Computed values

- solid Ga2(C2H6NO)2(Me)4 (C2H6NO has SMILES CN(C)[O-]), molecular crystal, space group P21/c, 2 formula units per primitive cell: rev-vdW-DF2 average gallium–oxygen bond length 1.922 angstrom, average gallium–carbon bond length 1.980 angstrom, average gallium–nitrogen bond length 2.101 angstrom, shortest intermolecular O···H distance 2.42 angstrom, shortest intermolecular hydrogen–hydrogen contact distance 2.26 angstrom, shortest intermolecular C···H distance 2.91 angstrom
- solid Ga2(C8H14BO)2(tBu)4 (C8H14BO has SMILES [O-]B1C2CCCC1CCC2), molecular crystal, space group P1, 1 formula unit per primitive cell: rev-vdW-DF2 average gallium–oxygen bond length 2.039 angstrom, average gallium–carbon bond length 2.031 angstrom, shortest intermolecular hydrogen–hydrogen contact distance 2.11 angstrom, shortest intermolecular C···H distance 2.76 angstrom, shortest intermolecular carbon–carbon contact distance 3.62 angstrom
- solid Ga2(C7H10NO)2(Me)4 (C7H10NO has SMILES [O-]N=C1CC2CCC1C2), molecular crystal, space group C2/c, 2 formula units per primitive cell: rev-vdW-DF2 average gallium–oxygen bond length 1.946 angstrom, average gallium–nitrogen bond length 2.050 angstrom, average gallium–carbon bond length 1.980 angstrom, shortest intermolecular hydrogen–hydrogen contact distance 2.08 angstrom, shortest intermolecular O···H distance 2.44 angstrom, shortest intermolecular C···H distance 2.84 angstrom
- solid Ga2(dmap)2(Me)4, molecular crystal, space group P21/c, 4 formula units per primitive cell, hypothetical packing copied from the In analogue, an ordered model of a disordered crystal: rev-vdW-DF2 average gallium–oxygen bond length 2.034 angstrom, average gallium–carbon bond length 1.984 angstrom, average gallium–nitrogen bond length 2.532 angstrom, shortest intermolecular hydrogen–hydrogen contact distance 2.13 angstrom, shortest intermolecular C···H distance 2.73 angstrom, shortest intermolecular carbon–carbon contact distance 3.73 angstrom